Formula  Space group  Case  Theory  Remark  Result  experiment
PbSi₄C₅  I4̄m2  -  PET-MAD-S 1.6+D3(BJ) (machine-learned potential)  -  lowest optical phonon at the zone centre (negative if imaginary) 108.2 cm⁻¹; mean lattice thermal conductivity at 300 K 125.0 W/(m K); lattice thermal conductivity across the c axis at 300 K 165.1 W/(m K); mean lattice thermal conductivity at 300 K with a single isotope of each element 134.7 W/(m K)  -
ZrS3  P21/m  -1.5% uniaxial strain along [010]  GFN1-xTB (tight binding)  doubtful: it relaxed to a cell whose proportions differ from the given one's by over 8%  lowest optical phonon at the zone centre (negative if imaginary) 78.44 cm⁻¹  -
Cu2VS4  P-42m  -  r²SCAN+D3(BJ)  -  lowest optical phonon at the zone centre (negative if imaginary) 81.72 cm⁻¹  -
SbAl3As4  P3m1  -  SOGGA  -  lowest optical phonon at the zone centre (negative if imaginary) -27.51 cm⁻¹  -
CaZrO3  R3c  -  GGA-PBEsol  -  lowest optical phonon at the zone centre (negative if imaginary) 176.4 cm⁻¹; mean electronic relative permittivity 4.526; mean lattice thermal conductivity at 300 K 8.127 W/(m K); lattice thermal conductivity across the c axis at 300 K 8.220 W/(m K); lattice thermal conductivity along the c axis at 300 K 7.943 W/(m K); mean lattice thermal conductivity at 300 K with a single isotope of each element 8.193 W/(m K)  CaZrO3 (Pnma): thermal conductivity = 4.6 W/(m K) (commercial dielectric ceramic grade)
ordered Cd₀.₅Hg₀.₅C₂N₂Se₁.₅S₀.₅  P1  -  r²SCAN  -  lowest optical phonon at the zone centre (negative if imaginary) 33.53 cm⁻¹  -
HfSnSe₂Te₂  P3̄m1  -2.4% [0001] uniaxial strain  r²SCAN+D3(BJ)  -  lowest optical phonon at the zone centre (negative if imaginary) 25.14 cm⁻¹  -
WSe3  Im-3  -3% biaxial strain in the (001) plane, other dimensions held  MACE-MPA-0 (machine-learned potential)  -  lowest optical phonon at the zone centre (negative if imaginary) 43.57 cm⁻¹  -
alpha-FeSi₂  -  -2.4% biaxial strain in (001), no Poisson relaxation  HSE06  -  lowest optical phonon at the zone centre (negative if imaginary) 246.0 cm⁻¹  -
ordered In₀.₅Ga₀.₅AlO₃  R3̄  -  r²SCAN  -  lowest optical phonon at the zone centre (negative if imaginary) 124.4 cm⁻¹; mean lattice thermal conductivity at 300 K 9.354 W/(m K); lattice thermal conductivity across the c axis at 300 K 10.29 W/(m K); lattice thermal conductivity along the c axis at 300 K 7.488 W/(m K); mean lattice thermal conductivity at 300 K with a single isotope of each element 9.372 W/(m K)  -
AuAg₂Zn  I4̄m2  -  PET-OMat-S (machine-learned potential)  -  lowest optical phonon at the zone centre (negative if imaginary) 68.38 cm⁻¹  -
CdB₂PbO₆  R3̄  biaxial ε∥ = +2.4%, (101̄0) plane  GGA-PBEsol  -  lowest optical phonon at the zone centre (negative if imaginary) 105.7 cm⁻¹; mean electronic relative permittivity 4.755; long-wavelength refractive index (mean over directions) 2.180  -
MnIn₂  P4/mmm  -  GGA-PBEsol  -  lowest optical phonon at the zone centre (negative if imaginary) 84.96 cm⁻¹  -
Cu₅In  C2/m  biaxial ε∥ = -3%, (001) plane  GGA-PBEsol  -  lowest optical phonon at the zone centre (negative if imaginary) 66.21 cm⁻¹  -
ordered Ta₀.₅Nb₀.₅Ru₂Pt  I4/mmm  -  r²SCAN  -  lowest optical phonon at the zone centre (negative if imaginary) 80.22 cm⁻¹  -
BaZrSe₃  Cmmm  in the BaZrS₃ lattice  GGA-PBEsol  -  lowest optical phonon at the zone centre (negative if imaginary) -52.58 cm⁻¹  -
Na₂H₂SSe  Pm  -  GGA-PBEsol  -  lowest optical phonon at the zone centre (negative if imaginary) 59.95 cm⁻¹; mean electronic relative permittivity 3.788; long-wavelength refractive index (mean over directions) 1.946  -
4H-SnS2  P63mc  -  rVV10  -  lowest optical phonon at the zone centre (negative if imaginary) 28.60 cm⁻¹  -
Ti4AlAsN2  P-6m2  -  GGA-PBEsol  -  lowest optical phonon at the zone centre (negative if imaginary) 124.8 cm⁻¹; resistivity from phonons at 300 K (in the basal plane) 36.65 μΩ cm; resistivity from phonons at 300 K (along c) 41.30 μΩ cm; electron-phonon coupling constant λ 0.543; electrons' mean free path at 300 K 7.090 nm  -
MgGa₃O  Pm3̄m  -  GGA-PBEsol  -  lowest optical phonon at the zone centre (negative if imaginary) -199.6 cm⁻¹  -
CoNiGeSi₃  R3m  -0.8% [0001] uniaxial strain  SevenNet-l3i5 (machine-learned potential)  -  lowest optical phonon at the zone centre (negative if imaginary) 80.20 cm⁻¹  -
Heusler Co₂FeSn  Fm3̄m  -  HSE12s  -  lowest optical phonon at the zone centre (negative if imaginary) 174.0 cm⁻¹  -
γ′-Ni₃Al  Pm3̄m  -  r²SCAN  -  lowest optical phonon at the zone centre (negative if imaginary) 217.9 cm⁻¹  -
Ba₂MgF₆  I4/mmm  -  r²SCAN  -  lowest optical phonon at the zone centre (negative if imaginary) 81.22 cm⁻¹; mean electronic relative permittivity 2.402; long-wavelength refractive index (mean over directions) 1.550; birefringence (extraordinary less ordinary index) -0.010  -
SrCu2In5  C2/m  -  GGA-PBEsol  -  lowest optical phonon at the zone centre (negative if imaginary) 41.36 cm⁻¹  -
TaNb2C2  R-3m  -  MACE-MPA-0 (machine-learned potential)  -  lowest optical phonon at the zone centre (negative if imaginary) 128.6 cm⁻¹  -
ordered In₀.₂₅Ga₀.₂₅Al₀.₅N  C2/m  at 12 GPa  MACE-MPA-0 (machine-learned potential)  -  lowest optical phonon at the zone centre (negative if imaginary) 126.6 cm⁻¹  -
Ba₄MgTe₅  I4/mmm  -  PET-OMat-S (machine-learned potential)  -  lowest optical phonon at the zone centre (negative if imaginary) -129.9 cm⁻¹  -
NaLaRuH6  F-43m  -  GGA-PBEsol  -  lowest optical phonon at the zone centre (negative if imaginary) 156.9 cm⁻¹; mean electronic relative permittivity 5.553; long-wavelength refractive index (mean over directions) 2.357; birefringence (extraordinary less ordinary index) 0.000  -
ZrNiSn  P6₃mc  -  GGA-PBEsol  -  lowest optical phonon at the zone centre (negative if imaginary) 114.1 cm⁻¹  -
Ta₃Ni  P4/mmm  -  GGA-PBEsol  -  lowest optical phonon at the zone centre (negative if imaginary) 81.52 cm⁻¹  -
MnPd2In  Fm-3m  -  HSE06  -  lowest optical phonon at the zone centre (negative if imaginary) 106.8 cm⁻¹  -